Calculated properties

Formula & System & Functional & Remark & Result \\
\hline
AlAs (F-43m) at a substitutional C doping level of 3.4×10²⁰ cm⁻³ (As-site dopant fraction x = 1.56%) & neutral dopants arranged periodically, fixed undoped r2SCAN cell, without spin-orbit interaction & TASK on r²SCAN geometries & not checked against measurements & calculated undoped band-gap energy E$_{g0}$ 2.451 eV \\
indium zinc oxide (amorphous, 5 In per 1 Zn) & In atom (bonded to 5 O at 2.05 to 2.18 Å), no defects, quench #5 & HSE06 on r²SCAN geometries & such values missed their lab check, which had only other elements; a learned potential made the glass & ¹¹⁵In C_Q 202 MHz \\
gallium zinc oxide (amorphous, 1 Ga per 5 Zn) & O atom (bonded to 1 Ga and 2 Zn at 1.80 to 1.95 Å), no defects, quench #7 & r2SCAN & such values missed their lab check; a learned potential made the glass & C_Q(¹⁷O) 6.11 MHz; electric-field-gradient (EFG) asymmetry η 0.64 \\
amorphous In-Ga-Zn oxide (In:Ga:Zn = 3:2:1) & Ga atom (bonded to 4 O; 3.69 Å from the defect) at an O vacancy holding one H (charge -1; as H on metal; the missing O was bonded to 2 In and 2 Ga; nearest metals Ga at 1.6 Å, Ga at 1.7 Å, In at 2.5 Å, In at 2.9 Å and In at 3.5 Å) & HSE06 on r²SCAN geometries & such values missed their lab check; a learned potential made the glass; metals trap two of the electrons, and in HSE06 such forms are almost never as stable as charge +1; includes a lasting rearrangement of the glass & ⁷¹Ga C_Q 19.8 MHz \\
gallium zinc oxide (amorphous, 1 Ga per 2 Zn) & O vacancy holding one H (charge 0; as H on metal; the missing O was bonded to 1 Ga and 2 Zn; nearest metals Zn at 1.7 Å, Ga at 1.9 Å, Zn at 2.3 Å, Zn at 3.2 Å and Zn at 3.4 Å) & r2SCAN & not checked against measurements; a learned potential made the glass; it may ionize in a larger cell; this form is never the stable one in HSE06 & root-mean-square width of the entire electron spin resonance spectrum arising from indium, gallium and hydrogen hyperfine interactions 80.2 mT; square root of the second central moment of the full EPR spectrum due to In, Ga and H hyperfine interactions without the nucleus contributing most 3.0 mT; spin PR (fraction of the ~160-atom supercell) 0.039 \\
reaction Ti(N(CH3)2)3Cp(g) + 1/2 Si2Cl6(g) → TiSi(s) + 4 C2H4(g) + 3 HCN(g) + 1/2 H2(g) + 3 HCl(g) & - & ωB97M-V with measured sublimation enthalpies and rev-vdW-DF2's formation energy of the solid & this method missed its lab check & ΔH$_{r}$ at 298 K 8.18 eV \\
B4 zinc monoxide & S-Cu pair ($\mathrm{S_{O}}$–$\mathrm{Cu_{Zn}}$), charge +2, spin 1/2, about C1 symmetry, nucleus: Cu with 2 O at 1.82 Å, 1 S at 2.18 Å and 2 Zn at 2.59 to 2.72 Å, part of the defect and with the most spin & r²SCAN on HSE06 geometries & not checked against measurements & ⁶³Cu quadrupole coupling constant C$_{Q}$ -33.3 MHz \\
CHOH adsorbed on Ir(111) precovered with 2.9 PF3 per nm² & 1.03 nm² cell & r²SCAN+rVV10//rev-vdW-DF2 & the same calculation in rev-vdW-DF2 missed its lab check on clean surfaces & energy of formation from CH$_{4}$(g), H$_{2}$O(g) and H$_{2}$(g) 0.98 eV; ΔΔE_ads vs. clean surface (positive = weaker binding) 0.01 eV \\
aqueous H$_{2}$O$_{2}$ with HF oxidizing the Si-Si bond of the Si native-oxide model cluster SiH(OSiH$_{3}$)(SiH$_{3}$)-SiH$_{3}$ & single-step oxidation, alternative to the lowest path found, 3 added explicit waters, 1 M preassembled etchant & ωB97M-V/SMD//B3LYP-D4 & this method missed its lab check & overall free-energy barrier ΔG‡ (25 °C, largest climb from the reactants or any earlier minimum) 108.1 kJ mol⁻¹ \\
reaction Rh(CH$_{2}$CHCH$_{2}$)(CO)$_{2}$* + H* → Rh(CO)$_{2}$* + CH$_{3}$CHCH$_{2}$* on the Rh(100) surface & - & rev-vdW-DF2 & the saddle is only one stage's, and another may be higher; DFT didn't follow the whole path & transition-state Rh–C bond length for the bond being broken 2.51 Å; carbon-hydrogen distance in the activated complex (bond being formed) 1.48 Å; imaginary frequency of the transition state (magnitude, rigid slab) 917 cm-1; net adsorbate charge at the transition state from Bader analysis -0.28 e; ZPVE correction to the forward barrier height -0.01 eV \\
α-cristobalite SiO$_{2}$(101) with a single-silanol density of 4.9 nm⁻² & band of the antisymmetric C-H stretch of CH3 bonded to N (the highest in wavenumber of 3 such; 3 modes per cell) at the reacting site after the step Hf-O-H* + SiH(NMe2)3 → Hf-O-SiH(NMe2)2* + HNMe2 (earlier: HfCl4 binds at O-H and loses Cl as HCl, then H2O replaces the grafted group's Cl with OH, releasing HCl (three times)), supercell cross-section 1.6 nm² & PBEsol & such values missed their lab check in r2SCAN+rVV10; the product may have lower forms & intensity-weighted ⟨ν̃_harm⟩ 3034 cm-1 \\
O vacancy with 2 N in place of 2 O beside it near the interface of amorphous SiO$_{2}$ on amorphous InGaZnO$_{4}$ & 0.3 Å into the a-SiO$_{2}$ from interface 1 & HSE06 & one site in one model; a metastable level; involves a charge at which two N have bonded as N2 or its anion; the defect moves or rebonds away from this site; includes a wider rearrangement of the stack; an unsure charge correction; this method missed its lab check & ε(+5/+4) − E$_{VBM}$, a-InGaZnO$_{4}$ 0.61 eV; ε(+4/+3) − E$_{VBM}$, a-InGaZnO$_{4}$ 2.38 eV \\
gas-phase reaction of Al(N(CH$_{3}$)$_{2}$)3 with HBr to form Al(N(CH$_{3}$)$_{2}$)2Br and HN(CH$_{3}$)$_{2}$ & - & r²SCAN-D4//ωB97X-D3(BJ) & - & ΔH$_{r}$(T = 298 K) -80.6 kJ mol⁻¹ \\
gaseous c-C2H4O & name: ethylene oxide & binary-encounter-Bethe (BEB) theory on G0W0 levels//ωB97X-D3(BJ) & not checked against measurements & electron-impact TICS at 12 eV 0.0868 Å²; electron-impact TICS at 15 eV 0.596 Å²; electron-impact TICS at 20 eV 1.88 Å²; electron-impact TICS at 30 eV 4.10 Å²; electron-impact TICS at 50 eV 6.14 Å²; electron-impact TICS at 70 eV 6.72 Å² \\
clean (111) surface of copper & intact adsorbed tBuOH, coverage = 1.14/nm2 & r²SCAN on r²SCAN+rVV10 geometries & - & work function (WF) of the surface with the adsorbed species 3.69 eV \\
O$_{2}$/m-ZrO$_{2}$($\bar{1}$11), hydroxylated (terminal OH: 2.3 nm⁻², bridging OH: 2.3 nm⁻², H$_{2}$O: 2.3 nm⁻²) & adsorbed without dissociation, 0.75/nm² & r²SCAN+rVV10 & - & shortest adsorbate–surface O–Zr distance 2.83 Å; largest change in d(O–O) from the free to the adsorbed molecule 0.000 Å \\